| Compound | Space group | System | Functional | Remark | Highest zone-center phonon [cm-1] |
|---|---|---|---|---|---|
| rhombohedral Zn3Hg2Se4Te | R3m | (0001) in-plane biaxial strain of -0.5% | DFT (PBEsol) | without LO-TO splitting | 226 |
| hexagonal Ca2NI | P6_3/mmc | under 0.5 GPa pressure | DFT (PBEsol) | without LO-TO splitting | 467 |